DFT results

We ran DFT-r2SCAN on C12H22N4 (P-1, no. 2) and found that its r2SCAN gap without the coupling is 3.31 eV. When ZrF4·3H2O (P21/c, no. 14) is calculated with DFT-r2SCAN, the r2SCAN gap without the coupling is 5.98 eV. When wurtzite BP (P63mc) is calculated with DFT-r2SCAN, the r2SCAN gap without the coupling is 1.20 eV. Measurements on BP (adamantine, F-43m) find a band gap of 2.0 eV (300 K). When CsAu(SeO4)2 (C2/m, no. 12) is calculated with DFT-r2SCAN, the r2SCAN gap without the coupling is 1.89 eV. We ran DFT-r2SCAN on CaGa2GeO6 (C2/c, no. 15) and found that its r2SCAN gap without the coupling is 3.43 eV. When NaLiNb2Te4 (sodium lithium niobium telluride) (P-3m1, no. 164) is calculated with DFT-r2SCAN, the r2SCAN gap without the coupling is 0.59 eV. When K8SnSb4 (potassium tin antimonide) (Fd-3m, no. 227) is calculated with DFT-r2SCAN, the r2SCAN gap without the coupling is 0.56 eV. When BaUO4 (barium uranium oxide) (Pbcm, no. 57) is calculated with DFT-r2SCAN, the r2SCAN gap without the coupling is 2.37 eV. We ran DFT-r2SCAN on C13H14BrNO2S2 (P-1, no. 2) and found that its r2SCAN gap without the coupling is 2.27 eV. We ran DFT-r2SCAN on CaMgS2 (calcium magnesium sulfide) (Cmcm, no. 63) and found that its r2SCAN gap without the coupling is 3.38 eV. When Na2SrP4O12 (P4/nbm, no. 125) is calculated with DFT-r2SCAN, the r2SCAN gap without the coupling is 6.30 eV. When C10H14O3Se (P-1, no. 2) is calculated with DFT-r2SCAN, the r2SCAN gap without the coupling is 3.65 eV. When PbN2Br2 (C2/m, no. 12) is calculated with DFT-r2SCAN, the r2SCAN gap without the coupling is 3.20 eV. When Rb2PdMoS4 (Fddd) is calculated with DFT-r2SCAN, the r2SCAN gap without the coupling is 0.77 eV. We ran DFT-r2SCAN on Rb3ZnH5 (rubidium zinc hydride) (I4/mcm, no. 140) and found that its r2SCAN gap without the coupling is 3.73 eV. When SrCaCdP2 (Cmc21) is calculated with DFT-r2SCAN, the r2SCAN gap without the coupling is 1.41 eV.